Calculated properties

As₂SSe₂ in R3̄m, neutral Li interstitial (Liᵢ), relative to the pure elements, supercell of 35 atoms / LDA (remark: doubtful: it includes the strain energy of another functional's geometry) / formation energy E_f: -0.84 eV
VRuMo₂O₁₀ in P4, neutral Mo vacancy defect (Va_{Mo}), relative to the pure elements, supercell of 28 atoms / OFR2 (remark: doubtful: it includes the strain energy of another functional's geometry) / formation energy E_f: 7.84 eV